DFT results

| Crystal | Symmetry | Functional | Result |
|---|---|---|---|
| Pt9Cu2Zn | P4/mmm | r²SCAN | Vzz at the Zn nucleus -0.15 ×10²¹ V/m²; EFG asymmetry parameter η at the Zn site 0.00; Zn quadrupolar coupling constant CQ (absolute value) 0.454 MHz; highest zero-field quadrupole resonance frequency of the Zn nuclei 0.136 MHz |
| C10H11NO8Zn | P21 | r2SCAN+rVV10 | Vzz at the N nucleus -7.86 ×10²¹ V/m²; EFG asymmetry parameter η at the N site 0.36; N quadrupolar coupling constant CQ (absolute value) 3.88 MHz; highest zero-field quadrupole resonance frequency of the N nuclei 3.26 MHz; Vzz at the Zn nucleus 4.17 ×10²¹ V/m²; EFG asymmetry parameter η at the Zn site 0.57 |